| Formula | System | Method | Remark | Result |
|---|---|---|---|---|
| baddeleyite (ZrO2) | Nb atom occupying a Zr lattice site complexed with an Y atom occupying a Zr lattice site (Nb_Zr–Y_Zr), charge -1, spin 1/2, about C1 symmetry, nucleus: O with 1 Nb at 2.02 Å and 2 Zr at 2.09 to 2.14 Å, 2.02 Å from the atom with the most spin | DD-PBE0 on HSE06 geometries | - | ¹⁷O hyperfine coupling (Axx + Ayy + Azz)/3 3.54 MHz; A_dip(¹⁷O) (A∥ = A_iso + 2A_dip) -3.52 MHz; ¹⁷O quadrupolar coupling constant CQ -1.53 MHz; ∫(ρ↑ − ρ↓) dV over the atom's Voronoi cell 0.029 electrons |
| monoclinic Ga2O3 | F atom occupying an O lattice site complexed with a Li atom occupying a Ga lattice site (F_O–Li_Ga), charge +2, spin 3/2, on the Ga site with 4 O at a mean 1.84 Å and the O site with 4 Ga at a mean 2.01 Å, about Cs symmetry, nucleus: O with 1 Li at 1.89 Å and 2 Ga at 1.89 to 2.02 Å, 2.99 Å from the atom with the most spin, mean of 2 alike | HSE06 | the ground state is unsure | ¹⁷O hyperfine coupling (Axx + Ayy + Azz)/3 -20.2 MHz; A_dip(¹⁷O) (A∥ = A_iso + 2A_dip) -41.8 MHz; ¹⁷O quadrupolar coupling constant CQ -12.4 MHz; η_EFG 0.50; ∫(ρ↑ − ρ↓) dV over the atom's Voronoi cell 0.821 electrons; s-orbital spin population in the atom's PAW sphere 0.013 electrons |